With DFT (r2SCAN), we obtain for an O atom (bonded to 1 In and 2 Ga; 3.10 Å from the defect) at interstitial H (charge -1; as H on metal; nearest metals Ga at 1.7 Å, In at 1.9 Å, In at 3.0 Å, Ga at 3.0 Å and In at 3.2 Å) in amorphous In-Ga-Zn oxide (In:Ga:Zn = 2:1:2) (remark: not checked against measurements; a learned potential made the glass; usually not the lowest form at this charge; without the cell's charged background, about 0.2 eV higher per unit of positive charge; with the core hole its sign may differ) an O 1s BE shift (initial state only) vs. mean O BE of the defect-free film of -0.09 eV and an initial-state chemical shift of the O 1s XPS binding energy from the same atom's defect-free value of 0.30 eV.

Calculations on In2O3 (Ia-3) doped on In sites at an atomic ratio W/(W + In) = 6.25% (1.9×10²¹ cm⁻³) (neutral dopants periodically arranged on sites of symmetry 2 with 6-fold oxygen coordination, undoped lattice constants from r2SCAN, SOC omitted) with DFT (r2SCAN) (remark: not checked against measurements; another form is close in energy, and other methods may prefer it; one dopant per cell can't show mixed charge states) yield a ratio of free-electron concentration to dopant concentration of 1.

Calculations on a vacancy of Hf in monoclinic HfO2 (P21/c) (net spin 0 μB at charge -2 and 1 μB at charge -3, in a metastable form at charge -3) with HISS (remark: one charge is never the lowest (negative U); a lower electronic state was found; such values missed their lab check) yield a Franck–Condon energy EFC in final charge state -2, from the ground-state geometry of initial charge state -3 of 3.83 eV and a Franck–Condon energy EFC in final charge state -3, from the ground-state geometry of initial charge state -2 of 4.42 eV.

Calculations on an O atom (bonded to 1 In, 1 Ga and 2 Zn; 3.81 Å from the defect) at an O vacancy holding two H (charge +2; as one H on metal and a hydroxyl; the missing O was bonded to 1 In, 1 Ga and 1 Zn; nearest metals Ga at 1.8 Å, Zn at 2.1 Å, In at 2.1 Å, Ga at 3.0 Å and Zn at 3.6 Å) in amorphous In-Ga-Zn-O (In:Ga:Zn = 2:1:1) with HSE06 on r2SCAN geometries (remark: such values missed their lab check; a learned potential made the glass; includes a lasting rearrangement of the glass) yield a ¹⁷O quadrupole coupling constant (C_Q) of 3.18 MHz.